compound	symmetry	system	functional	(0001) out-of-plane strain [%]
Nb3MoS7Se	P3m1	+1% biaxial strain in the (0001) plane	PBE+D3(BJ)	-0.354
Sc2Ge3Te6	R3m, rhombohedral	-1% biaxial strain in the (0001) plane	rev-vdW-DF2	1.075
Mn4MgS6	R-3, rhombohedral	-1.2% biaxial strain in the (0001) plane	PBEsol	0.260
WMoS3Te	P3m1	-1.5% biaxial strain in the (0001) plane	PBE+D3(BJ)	0.530
AlGa2In3P6	P3m1, trigonal	-1.2% biaxial strain in the (0001) plane	PBEsol	0.675
klockmannite copper monoselenide	-	+1.2% biaxial strain in the (0001) plane	LDA	-0.514
SnSi4C5	P3m1, trigonal	-0.75% biaxial strain in the (0001) plane	PBEsol	0.194
InZnScO4	R3m, rhombohedral	+1% biaxial strain in the (0001) plane	PBEsol	-0.870
ZrNbN2	P-6m2	-0.5% biaxial strain in the (0001) plane	PBEsol	0.265
CoNb3S6	P6322	+3% biaxial strain in the (0001) plane	PBEsol	-1.611
Al3Ga2PSb4	R3m, rhombohedral	+1% biaxial strain in the (0001) plane	r2SCAN	-0.461
hexagonal cadmium(II) sulfide	-	-2.4% biaxial strain in the (0001) plane	PBE	2.118
NbNi3Li2O8	P6_3mc, hexagonal	-4.5% biaxial strain in the (0001) plane	PBE	3.962
ReMo3S4Se4	P3m1, trigonal	+1% biaxial strain in the (0001) plane	PBE+D3(BJ)	-0.575
aluminium oxide	R-3, rhombohedral	+1.6% biaxial strain in the (0001) plane	PBEsol	-0.723
CaCdZnO3	P3m1	-3% biaxial strain in the (0001) plane	PBEsol	3.181
Mo2W2Se3Te5	P3m1, trigonal	-0.8% biaxial strain in the (0001) plane	rev-vdW-DF2	0.392
NbSbBr	P-6m2	-1% biaxial strain in the (0001) plane	rev-vdW-DF2	0.678
GeBiSb3Te7	P3m1	-2.4% biaxial strain in the (0001) plane	rev-vdW-DF2	2.622
Al2GaAs3	P3m1, trigonal	-2.4% biaxial strain in the (0001) plane	PBEsol	1.325
Ga3In2P5	R3m, rhombohedral	-1.5% biaxial strain in the (0001) plane	PBEsol	0.797
Mg3SbBi	P3m1, trigonal	-0.8% biaxial strain in the (0001) plane	PBEsol	0.476
KNaCl2	P-3m1	-0.75% biaxial strain in the (0001) plane	PBE	0.364
PbSi3C3Sn	P3m1	-0.8% biaxial strain in the (0001) plane	r2SCAN+rVV10	0.097